We ran PBE+D3(BJ) on a two-dimensional structure of NbS2 (niobium disulfide) (untwisted bilayer, S over a subsurface S site of the other layer) and found that its theoretical band gap is 0.00 eV. When In3Ga3P2As2Sb2 (space group Pmm2) (1 + 1 superlattice) is calculated with LDA, the theoretical band gap is 0.00 eV. When ScInGaAlO6 (space group #146) (superlattice, 1/1 stacking) is calculated with GW (G0W0 from PBE), the theoretical band gap is 4.77 eV. When MnP-type palladium monosilicide (space group #62) is calculated with GGA-PBEsol, the theoretical band gap is 0.00 eV. Experimentally, it has a band gap of 0 eV (B31, a metal, no gap). When MgCd3Se2S2 (space group #35) (superlattice, 1/1 stacking) is calculated with HSE06@PBE, the theoretical band gap is 1.99 eV. We ran r²SCAN on cubic cesium lead chloride and found that its theoretical band gap is 2.42 eV. We ran LDA on a two-dimensional structure of MoS2 (molybdenum disulfide) and found that its theoretical band gap is 1.86 eV. When PtSeTe (space group #156) is calculated with PBE+D3(BJ), the theoretical band gap is 0.00 eV. We ran GGA-PBEsol on Mg2AuAgZn2 (space group #187) and found that its theoretical band gap is 0.00 eV. We ran r²SCAN on HfZrTi2Si2Ge2 (space group #6) (superlattice, 2/2 stacking) and found that its theoretical band gap is 0.00 eV. When a two-dimensional structure of In2TeSe (bilayer, parallel stacking, Se above a hollow site) is calculated with HSE, the theoretical band gap is 1.45 eV. We ran HSE06@PBE on MgCdZn2S3Te (space group #25) (superlattice, 3/3 stacking) (remark: doubtful: differences from other cells or methods may come from unequal k-meshes, smearings or other settings) and found that its theoretical band gap is 1.25 eV. When a two-dimensional structure of CaCl2 (calcium chloride) (bilayer, 180° twist, Cl on top of Cl) is calculated with HSE06@PBE, the theoretical band gap is 7.27 eV. We ran GGA-PBE on zinc-blende aluminum phosphide (space group #216) and found that its theoretical band gap is 1.63 eV. As measured, it has a band gap of 2.45 eV (300 K). We ran vdW-DF-C09 on Li2TaNbO6 (space group #146) (superlattice, 2/2 stacking) and found that its theoretical band gap is 3.38 eV. When α-tin monosulfide is calculated with GW (G0W0 from PBE), the theoretical band gap is 1.05 eV. Experimentally, it has a band gap of 1.08 eV (orthorhombic).